Simulation summary

Formula & Symmetry & Case & Functional & Result \\
\hline
monoclinic IrRuSe$_4$ & P2$_1$/c, monoclinic & - & MACE-MPA-0 (machine-learned potential) & average volume per atom 18 Å3/atom \\
tetragonal NiAgCu$_2$(100) slab & I$\bar{4}$m2, tetragonal & d$_{slab}$ = 3.7 Å & r²SCAN & average distance from each atom to its closest neighbor 2.467 Å; distance between the top and bottom atomic planes of the slab 2.627 Å; separation of the closest pair of atoms 2.414 Å \\
rhombohedral ordered Mg$_{0.5}$Zn$_{0.5}$Te(11$\bar{2}$0) slab & R3m, rhombohedral & d$_{slab}$ = 8.8 Å & PBEsol & electron affinity 3.4 eV \\
orthorhombic RuNiCu$_2$Al$_4$ & Cmmm, orthorhombic & Pd at the Cu position, 25% Pd doping & r²SCAN & density of electronic states g(E) within roughly 0.4 eV on either side of the Fermi level 0.344 states/eV per atom \\